First-principles data

In the lab, PtHg2 (P4/mmm) shows a formation enthalpy of -5.5 kcal/mol.
Task: estimate the PBE0 result for PtHg2 [P4/mmm].
Answer: formation energy -0.21 eV per atom

Q: What does r2SCAN give for Sc2FeCu [P4/mmm, #123]?
A: The Curie temperature is 660 K, the magnon bandwidth is 630 meV, the spin wave stiffness is 934 meV Å² and the exchange stiffness is 7.0 pJ/m.

Q: What does r2SCAN give for YIrSi [P21/c]?
A: The field gradient Vzz (Ir) is 13.0 ×10²¹ V/m², the field gradient's asymmetry (Ir) is 0.58, the quadrupole coupling size (Ir) is 257 MHz and the highest NQR line (Ir) is 135 MHz.

Task: estimate the r2SCAN + spin-orbit coupling result for VFeNi2 [P4/mmm, #123].
Answer: orbital moments (spins along c, Fe) 0.048 μB, orbital moments (spins along c, Ni) 0.016 μB and orbital moments (spins along a, Fe) 0.046 μB